Within r2SCAN+rVV10, tetrakis(dimethylamido)hafnium adsorbed on a full inhibitor layer of (dimethylamino)trimethylsilane (bound by SiMe3(NMe2) → SiC5H14N* + ½ H2; 1.9 per nm²), less one molecule per cell, on pristine cubic TaN(100), distorted (1.54 nm² of surface per supercell) (remark: the ideal slab's distortion is peculiar to this cell) is found to have a shortest distance from the molecule's N to the surface's Ta of 2.24 Å, a shortest distance from the molecule's Hf to the surface's N of 2.26 Å, a height of the precursor's Hf above the undisturbed layer's top heavy atom of -1.8 Å and a net Bader charge of the adsorbed molecule of -0.07 e.